Calculated properties

F2 on wurtzite-type ZnO(10-10) bearing 3.0 singly coordinated OH, 3.0 bridging OH and 3.0 molecular H2O per nm² (molecular adsorbate, areal density 0.75 nm⁻²) was studied in RPBE-D3//r2SCAN+rVV10 (remark: not checked against measurements; at best metastable, as a reacted form is lower in r2SCAN+rVV10), where its binding energy to the surface (negative if bound) equals -0.25 eV.

Within ωB97M-V/C-PCM//B3LYP-D4, the NH3-assisted reaction of H2O with Si(SiH3)2(OH)-H (Si cluster model) that breaks the Si–H bond in aqueous solution (associative attack at 1 molar etchant, with 3 more water molecules included explicitly) (remark: this method missed its lab check) is found to have a reactant-complex free energy at 25 °C, referenced to the free reactants of 19.8 kJ/mol, a ΔG_TS1 referenced to the separate reactants (Si–O bond making and H transfer, T = 25 °C) of 50.0 kJ/mol, a Gibbs energy change from the separated reactants to the first intermediate (adduct) at 25 °C of 45.6 kJ/mol, a relative free energy of the bond-cleaved second intermediate bearing a new group on its center (25 °C, sum of isolated reactants set to zero) of 65.6 kJ/mol and a ΔG_PC relative to isolated reactants (T = 25 °C) of -47.2 kJ/mol.

A C–Be defect pair (C_N–Be_Al) in wurtzite AlN in P63mc (ground-state configuration in each charge state) was studied in DD-r2SCAN (remark: not checked against measurements), where its relaxation volume ΔV_rel of the 0 charge state equals 1.1 Å^3, its biaxial strain coefficient of the formation energy, (001) plane, tensile strain positive, charge state q = 0 equals -30 meV/% and its slope of defect formation energy vs. axial tensile strain, uniaxial stress in the [100] direction, q = 0 equals -11 meV/%.

The band of the bend of OH bonded to Hf and In (the higher in wavenumber of 2 such; one mode per cell) at the reacting site after the step O-H* + InMe3 → O-InMe2* + CH4 on HfO2(-111) (monoclinic, hydroxylated, terminal OH 2.3/nm², bridging OH 2.3/nm²) (1.3 nm² supercell) was studied in PBEsol (remark: such values missed their lab check in r2SCAN+rVV10; another conformer than in r2SCAN+rVV10; noisy force constants; the product may have lower forms), where its band position (harmonic approximation) equals 916 cm⁻¹.

Within RPBE//rev-vdW-DF2, CH3CH2NHCH3* dissociation to CH3CHNHCH3* + H* on the CoSi2(110) surface exposing both Co and Si is found to have an intrinsic activation energy of the surface step, from the adsorbed reactant of 1.23 eV and a transition-state energy relative to the gas-phase reactant of 0.80 eV.

substitutional hafnium on an ruthenium site in a-Ru50Zr50 (averaged over sites) was studied in RPBE on r2SCAN geometries (remark: not checked against measurements; a learned potential made the glass; some hops differ from the host atom's; sites were chosen for an easy hop of the host's atom), where its vacancy binding energy, E_b, with a neighbouring Ru vacancy (positive if attractive) equals -0.31 eV.

B1 MgO with 8 substitutional Zn on the Mg sublattice per 16-formula-unit supercell (single quasirandom supercell with P1 symmetry at zero stress, pseudocubic axes a, b, c from shortest to longest) was studied in r2SCAN+rVV10 (remark: not checked against measurements; includes local shifts around the defects), where its average Mg polar off-centering along a equals 0.000 Å, its average polar displacement of Mg along b equals 0.000 Å, its mean polar off-centring of magnesium along the c axis equals 0.000 Å and its P_ionic from formal oxidation states equals 0.1 μC/cm2.

An interstitial Zn atom in 4H-CSi in P63mc (4H stacking, 1 × 10²⁰ uncharged defects per cubic centimetre) was studied in r2SCAN + T-matrix and Boltzmann transport (remark: this method missed its lab check), where its phonon thermal conductivity normal to the c-axis at 300 K equals 160 W/mK and its κ_ph(300 K) along c equals 140 W/mK.